When a Sr–Nb defect pair (SrZr–NbZr) in monoclinic zirconia [P2_1/c, #14] (charge -2, spin 1/2, about C1 symmetry, nucleus: O with 1 Zr at 1.99 Å, 1 Nb at 2.01 Å and 1 Sr at 2.44 Å, 2.01 Å from the atom with the most spin) is calculated with DD-PBE0 on HSE06 geometries, the isotropic part of the ¹⁷O hyperfine tensor is 4.33 MHz, the ¹⁷O anisotropic HFCC A_aniso (A∥ = A_iso + 2A_aniso) is -4.12 MHz and the integrated spin magnetization in the atom's Voronoi volume is 0.038 electrons.